Calculated properties

Formula & Symmetry & Case & Functional & Remark & Result \\
\hline
hexagonal SiC (4H, P6₃mc) with 3.0×10²¹ Sb atoms/cm³ occupying 6.25% of the C positions & - & charge-neutral periodic doping, hexagonal site bonded to 4 silicon atoms, cell fixed to the undoped r2SCAN lattice, dopant site symmetry 3m, no spin-orbit interaction & TASK on r2SCAN geometries & not checked against measurements; another form is close in energy, and other methods may prefer it; the valence band edge is ill-defined & calculated mean energy of the third-lowest minority-spin impurity band in the gap (above the valence band edge) 2.20 eV; calculated bottom of the third-lowest minority-spin impurity band in the gap (above the valence band edge) 1.73 eV; calculated top of the third-lowest minority-spin impurity band in the gap (above the valence band edge) 2.69 eV; filling of the third-lowest minority-spin impurity band in the gap 19 %; share on Sb of the third-lowest minority-spin impurity band in the gap 20 %; share on Sb's neighbors of the third-lowest minority-spin impurity band in the gap 28 % \\
zinc-blende InP & F-43m & vacancy of P, charge 0, spin 1/2, about D2d symmetry, nucleus: In with 4 P at 2.56 to 2.57 Å, 4.33 Å from the atom with the most spin, mean of 8 alike & PBEsol on HSE06 geometries & this charge is never the stable one; a mean over unlike nuclei or directions & net spin on the atom (in its Voronoi cell) 0.010 electrons \\
MoP & P-6m2 & free-standing 0.48 nm diameter [0001] nanowire, 4 atoms per repeat, as Mo2P2 & PBEsol + non-self-consistent spin-orbit coupling on rescaled r2SCAN geometries & partly reconstructed from the ideal cut & density of states at the Fermi level (broadened, with the Fermi level inside its gap) 0.0036 states/(eV atom) \\
BO* on Al/Ir-terminated IrAl(110) & - & - & rev-vdW-DF2 & - & net Bader charge on the adsorbate -0.46 e; work function change on adsorption (one adsorbate per 1.02 nm²) 0.14 eV; highest harmonic wavenumber of the adsorbate 1544 cm-1 \\
gaseous SiH2(iPr) & - & name: dihydrido(isopropyl)silicon & r2SCAN-D4//ωB97X-D3(BJ) & this method's mean absolute error is over its lab check's limit & adiabatic electron affinity 1.13 eV \\
one Sr atom on free-standing monolayer 1H-TaS2 with two S vacancies, one in each face and as close as they can be & - & where it lands & rev-vdW-DF2 & - & Bader charge of Sr 1.47 e; Hirshfeld moment of Sr 0.04 μB; net spin moment 0.96 μB; shortest Sr-S distance 2.95 Å; shortest Sr-Ta distance 3.36 Å \\
MoNi3 & Pmmn & with the a axis shorter than b & PBEsol + Boltzmann transport & the same calculation in r2SCAN missed its lab check & phonon-limited resistivity at 373 K (along a) 57.8 μΩ cm; phonon-limited resistivity at 373 K (along b) 12.5 μΩ cm; phonon-limited resistivity at 373 K (along c) 78.3 μΩ cm; phonon-limited resistivity at 373 K (averaged over directions) 27.3 μΩ cm \\
interstitial N at the Σ5 (310)[001] symmetric tilt grain boundary in NiAl with the CsCl structure & - & Γ = 1/0.78 atoms/nm² & RPBE & not checked against measurements & Rice-Wang change in the work of separation per solute atom (negative if embrittling) (solute left where the cleavage finds it) -0.35 eV \\
methylated amorphous SiO2 (a model of SiOCH), with 2.8 Si-CH3 and 1.4 OH per nm² & - & SnCl4 adsorbed, 1.45 nm² cell & r2SCAN+rVV10 & one patch of a glass that a learned potential made; the slab may have a lower form & change in the cell's dipole moment on adsorption (positive if its positive end points outward) -0.33 e Å; zero-point correction to the adsorption energy 0.03 eV; harmonic entropy of adsorption (250 °C, 1 bar) -170 J/(mol K) \\
the reaction CH3C(CH)CHC(C)CH2* → CH3C(C)CHC(C)CH2* + H* on Ru(10-15) & - & - & rev-vdW-DF2 & not checked against measurements & reaction energy (each species adsorbed separately) -0.95 eV \\
amorphous gallium zinc oxide with an atomic Ga:Zn ratio of 5:1 & - & Ga atom (bonded to 4 O; 3.61 Å from the defect) at an O vacancy holding one H (charge -1; as H on metal; the missing O was bonded to 2 Ga and 2 Zn; nearest metals Ga at 1.4 Å, Ga at 1.7 Å, Ga at 2.1 Å, Ga at 3.0 Å and Ga at 3.6 Å) & r²SCAN & not checked against measurements; a learned potential made the glass; metals trap two of the electrons, and in HSE06 such forms are almost never as stable as charge +1; without the cell's charged background, about 0.2 eV higher per unit of positive charge; with the core hole its sign may differ & initial-state Ga 1s binding-energy shift (relative to its element's mean in the defect-free film) 0.01 eV; initial-state Ga 1s binding-energy shift (relative to the same atom without the defect) -0.01 eV \\
two-atom system of uncharged B and Lu in free space & - & lowest-lying state found, central collision (b = 0), energy in the centre-of-mass frame & scalar-relativistic LDA & not checked against measurements & distance of closest approach (at 1000 eV) 0.4095 Å; distance of closest approach (at 3000 eV) 0.2673 Å \\
a 3-atom Al cluster on Mo(110) & - & lowest form found, unreacted with the surface & RPBE & the same calculation in r2SCAN+rVV10 missed its lab check & binding energy per atom against isolated adatoms (positive if bound) 0.22 eV; energy to detach one atom as an isolated adatom 0.33 eV; energy per atom relative to the bulk metal -0.60 eV; binding energy per atom against free atoms (positive if bound) 3.75 eV \\
bare W(110) vs. amorphous Si$_3$N$_4$ (4.3 nm⁻² NH$_2$, 4.3 nm⁻² NH) & - & initial uptake of tetrakis(dimethylamido)hafnium after the inhibitor 1-hexyne (100 Pa; a layer with a one-molecule gap in each cell wherever it stays), precursor partial pressure 10 Pa & transition-state theory on rev-vdW-DF2//r2SCAN+rVV10 (no better than guessing on published processes) & this method missed its lab check on sticking probabilities; first steps on ideal surfaces, not a film's selectivity; one patch of a glass that a learned potential made; the slab has a lower form; this approach missed its lab check on selectivity; uptake on W(110) is rough & log10 of the uptake rate on W(110) over that on Si3N4 (150 °C) -22.2; log10 of the uptake rate on W(110) over that on Si3N4 (250 °C) -18.0; log10 of the uptake rate on W(110) over that on Si3N4 (350 °C) -15.1 \\
cubic Si & #227 & nitrogen interstitial at the 90° Shockley partial, Burgers vector 1/6⟨112⟩, line along ⟨110⟩, glide plane (111), core structure: glide set, with the double-period reconstruction, one defect per 15.4 Å of line & dielectric-dependent r2SCAN hybrid on r2SCAN geometries & the same calculation in r2SCAN missed its lab check & binding energy to the dislocation (positive if they attract, charge 0) 1.76 eV \\
low-density amorphous InGaZnO$_4$ (5.24 g/cm³) & - & Zn atom (neighbours O at 1.95, 1.96, 1.99 and 2.01 Å; nearest metal In at 2.89 Å; 2.93 Å from the defect) at interstitial H (charge +1; as a hydroxyl; nearest metals Ga at 2.4 Å, Zn at 2.5 Å, In at 2.9 Å, Zn at 2.9 Å and Zn at 3.0 Å) & r²SCAN & such values missed their lab check; a learned potential made the glass; includes a lasting rearrangement of the glass & quadrupole coupling C_Q of ⁶⁷Zn 28.1 MHz; field-gradient asymmetry η 0.07 \\